* (-111) HfF4 surface, reaction Hf(Me2amd)2* + 2 F* → Hf vacancy + HfF2(Me2amd)2(g) (Me2amd = N,N'-dimethylacetamidinate) at a top Hf atom (originally bonded to 6 F), periodic surface cell, 1.78 nm² in area: ωB97M-V//r2SCAN+rVV10 (remark: not checked against measurements) etch product desorption energy 4.22 eV
* MgO (100) surface, no adsorbates, reaction MgCl2(N2H4)2* + 2 H* (on O) → Mg vacancy holding 2 H + MgCl2(N2H4)2(g) at a top Mg atom (originally bonded to 5 O), periodic surface cell, 1.41 nm² in area: ωB97M-V//r2SCAN+rVV10 (remark: not checked against measurements; a state may be metastable) etch product desorption energy 3.01 eV